DFT results

r2SCAN run on monoclinic ordered Sc₂Te₁.₇₅Se₁.₂₅ (space group Pm, no. 6) finished: Se–neighbour distance averaged over the 4 closest atoms = 2.869 angstrom, Te–neighbour distance averaged over the 4 closest atoms = 2.958 angstrom
r2SCAN run on CaBiSe2Br (space group C2/m) finished: Se–neighbour distance averaged over the 4 closest atoms = 2.918 angstrom
PBEsol run on orthorhombic ordered CsNa₀.₅Li₀.₅Te₀.₅Se₀.₅ (space group I2₁2₁2₁, no. 24) finished: Se–neighbour distance averaged over the 4 closest atoms = 2.834 angstrom
r2SCAN run on triclinic ordered FeAsTe₀.₇₅Se₀.₂₅ (space group P1, no. 1) finished: Se–neighbour distance averaged over the 4 closest atoms = 2.554 angstrom
HSE06 run on orthorhombic ordered Cs₀.₅Rb₀.₅NaSe₀.₅S₀.₅ (space group Imm2, no. 44) finished: Se–neighbour distance averaged over the 4 closest atoms = 2.943 angstrom
r2SCAN run on monoclinic ordered Hg₀.₂Zn₀.₈S₀.₂Te₀.₇Se₀.₁ (space group C2, no. 5) finished: Se–neighbour distance averaged over the 4 closest atoms = 2.585 angstrom, Te–neighbour distance averaged over the 4 closest atoms = 2.666 angstrom
HSE06 run on triclinic Mg₂Hg₄S₂Te₃Se (space group P1, no. 1) finished: Se–neighbour distance averaged over the 4 closest atoms = 2.652 angstrom
r2SCAN run on In3Se2S2 (space group Imma) finished: Se–neighbour distance averaged over the 4 closest atoms = 2.762 angstrom